Computed values

Formula  Case  Functional  Remark  IR intensity gain per cell, expressed as a single line of equal peak height [km/mol]
α-cristobalite SiO2(101) surface with 4.9 single silanol groups per nm²  gain peak (mostly the antisymmetric Si-O stretch of O bonded to two Si) in the infrared difference spectrum (after less before, reacting groups only, field normal to the surface, 20 cm-1 line width) of the step O-H* + Si(nPr)(OMe)3 → O-Si(OMe)3* + C3H8, A_cell = 1.6 nm²  r2SCAN+rVV10  not checked against measurements; the product may have lower forms  240